Simulation summary

According to RPBE, interstitial O at the asymmetric 64° grain boundary (8 -9 1 12)/(3 2 -5 -18) in hcp Ru (site ranked 64 of 159 from the most stable by a learned potential, 0.8 solute atoms per nm²) (remark: not checked against measurements) has an E$_{seg}$ relative to the most stable site in bulk Ru (negative if bound) of -1.33 eV.